Calculated properties

- SnZnCu$_{2}$SeTe$_{3}$ (Cm, #8): optB88-vdW (remark: doubtful: it includes the strain energy of another functional's geometry) enthalpy of formation -0.24 eV per atom
- PbS$_{2}$ (I4/mcm, #140), +2.4% strain applied along the [100] axis: PET-OMAD-S (machine-learned potential) volume per atom 23.1 Å3/atom